| Formula | Space group | Theory | Calculated energy gap within Hubbard-I (either gapless or with a 4f level as a gap edge) [eV] |
|---|---|---|---|
| YbAgSn | P-6m2, no. 187 | PBEsol with Hubbard-I f levels | 0.0 |
| YbIrIn₅ | P4/mmm, no. 123 | PBEsol with Hubbard-I f levels | 0.0 |